Computed values

## Ru3NbTa2 (space group P4/mmm, No. 123), (110) facet, 4.3 Å film
DFT (r2SCAN) results
theoretical bandgap: 0.00 eV

## CuAuSi (space group F-43m, No. 216), V_Au^{0}, 24-atom cell, from the pure elements
vdW-DF2 results
remark: doubtful: it includes the strain energy of another functional's geometry
defect formation energy: -1.55 eV

## Pt2Ir (space group P-3m1, No. 164), (10-10) facet, 7.2 Å film
hybrid DFT (HSE06) results
work function φ: 5.62 eV

## Ir2Ba4O9 (space group P-3m1, No. 164), Br_O (5-fold site), 1 in 18
SOGGA results
near-Fermi-level density of states (DOS, window half-width ≈ 0.4 eV): 0.542 states/eV per atom
DOS spin polarization near EF: -16.37 %
net spin magnetic moment per cell: 4.032 μB
maximum spin magnetic moment on a single atom: 1.005 μB

## Cu4Pt2Co (space group Immm, No. 71), (010) facet, 9.0 Å film
DFT-PBEsol results
surface formation energy: 2.04 J/m2

## SrInSn4 (space group Immm), (010) surface, 14.0 Å film
rVV10 results
work function φ: 4.16 eV

## InZnAuBa (space group R3m, No. 160)
r2SCAN+D3(BJ)-ATM results
near-Fermi-level density of states (DOS, window half-width ≈ 0.4 eV): 0.617 states/eV per atom

## alpha-PbO2 (space group Pbcn), Fe substituting for Pb, 12.5% Fe
PBE0 results
remark: doubtful: the cell isn't fully relaxed
theoretical largest spacing between adjacent energy levels near the Fermi level: 1.028 eV
theoretical HOMO-LUMO energy gap ΔEHL: 1.028 eV
net spin magnetic moment per cell: 4 μB
maximum spin magnetic moment on a single atom: 3.456 μB
experimental value: undoped PbO2 (β, P42/mnm): optical gap = 1.7 eV

## Rb5Cl4I (space group I4/mmm, No. 139)
DFT (r2SCAN) results
volume per atom: 39.5 Å3/atom

## Ni3Pt2Co2 (space group C2/m, No. 12), (100) facet, 8.0 Å film
BEEF-vdW results
near-Fermi-level density of states (DOS, window half-width ≈ 0.2 eV): 1.262 states/eV per atom
DOS spin polarization near EF: -73.76 %
maximum spin magnetic moment on a single atom: 1.945 μB

## Hf2TaSe6 (space group R-3)
rev-vdW-DF2 results
near-Fermi-level density of states (DOS, window half-width ≈ 0.4 eV): 0.384 states/eV per atom

## Pt3Ti5 (space group P-4m2, No. 115), V_Pt^{0} (14-fold site), 32-atom cell, Pt-rich
DFT (r2SCAN) results
defect formation energy: 4.03 eV

## Ga8TeSe5S2 (space group Pm, No. 6), V_S^{0} (site 2 of 2), 32-atom cell
HSE06+D3(BJ) results
theoretical largest spacing between adjacent energy levels near the Fermi level: 0.817 eV
theoretical HOMO-LUMO energy gap ΔEHL: 0.817 eV

## AlNiRuMg (space group F-43m, No. 216), Mg_Ni^{0}, 32-atom cell
DFT (r2SCAN) results
near-Fermi-level density of states (DOS, window half-width ≈ 0.4 eV): 0.362 states/eV per atom

## Ga2Ti2Y (space group I4/mmm, No. 139)
hybrid DFT (HSE06) results
theoretical bandgap: 0.00 eV

## Al4GaN5 (space group I-4, No. 82), (100) facet, 3.5 Å film
TASK results
electron affinity χ: 3.69 eV

## Zn2AgBO4 (space group I-42m, No. 121), (100) facet, 4.7 Å film
DFT (LDA) results
theoretical minimum direct band gap: 1.093 eV

## LuCuO3 (space group R-3c)
LDA+U results
near-Fermi-level density of states (DOS, window half-width ≈ 0.4 eV): 0.262 states/eV per atom

## IrSbTe (space group Pca21, No. 29)
DFT (r2SCAN) results
remark: doubtful: two programs disagree under PBEsol
formation energy from the elements: -0.50 eV/atom

## In3Cu3Ni4 (space group P-3m1, No. 164), Zn_Cu (6-fold site), 1 in 9
BLYP results
near-Fermi-level density of states (DOS, window half-width ≈ 0.4 eV): 0.562 states/eV per atom

## Au6RhZr2 (space group C2/m, No. 12), (010) facet, 3.8 Å film
DFT (r2SCAN) results
nearest-neighbor distance averaged over all atoms: 2.659 angstrom
slab thickness d between the centres of the outermost atoms: 2.640 angstrom
closest atom–atom distance: 2.427 angstrom

## AlScN2 (space group P4/nmm, No. 129), (100) facet, 12.3 Å film
DFT-PBEsol results
surface formation energy: 2.62 J/m2

## BeSiSb2 (space group I-42d, No. 122)
DFT (r2SCAN) results
lattice parameter a: 5.824 angstrom
lattice parameter c: 11.64 angstrom
mass density: 4.719 g/cm^3
nearest-neighbor distance averaged over all atoms: 2.488 angstrom
closest atom–atom distance: 2.452 angstrom

## Y5CuIn4 (space group P4/mmm), (110) surface, 4.9 Å film
DFT (r2SCAN) results
surface formation energy: 0.94 J/m2

## Cu3Co2Zr3 (space group P31m, No. 157)
DFT-PBEsol results
near-Fermi-level density of states (DOS, window half-width ≈ 0.4 eV): 0.818 states/eV per atom

## SnCuBa (space group P63/mmc, No. 194), Sn_i^{0}, 24-atom cell
DFT (r2SCAN) results
remark: doubtful: a label or description may not fit the structure that was computed
near-Fermi-level density of states (DOS, window half-width ≈ 0.4 eV): 0.509 states/eV per atom

## RuMo2TiN4 (space group P-3m1, No. 164), (11-20) facet, 7.1 Å film
GAM results
remark: doubtful: the average over energy may be far from the value at the Fermi level itself, and can even change the other way
near-Fermi-level density of states (DOS, window half-width ≈ 0.2 eV): 0.683 states/eV per atom

## Bi3SbS2Se4 (space group Pm, No. 6)
rVV10 results
formation energy from the elements: -0.40 eV/atom

## BiY6Mg5 (space group Immm, No. 71)
r2SCAN+SOC results
near-Fermi-level density of states (DOS, window half-width ≈ 0.4 eV): 0.752 states/eV per atom

## In3CuAs2Se2 (space group P-4m2, No. 115), As_Cu^{0}, 32-atom cell, from the pure elements
hybrid DFT (HSE06) results
remark: doubtful: it includes the strain energy of another functional's geometry
defect formation energy: 3.78 eV

## TiAu4 (space group C2/m), Ru substituting for Ti, 1 in 6
hybrid DFT (HSE06) results
remark: doubtful
energy of substitution: 2.11 eV

## Rb2HOBr (space group P21/m), (100) surface, 13.1 Å film
DFT (r2SCAN) results
E_vac − E_VBM: 4.40 eV